Simulation summary

SiH(CH3)3* → SiH(CH3)2* + CH3* elementary step on ruthenium (0001) with 2.5 acac ligands per square nanometre, 1.59 nm² cell, acac: acetylacetonate; RPBE//rev-vdW-DF2 (remark: the saddle has no imaginary mode on a rigid slab; DFT didn't follow the whole path; an earlier saddle may be higher; the clean surface's cell may differ in width); change in apparent activation energy relative to the clean surface, both measured from the gas phase: 0.13 eV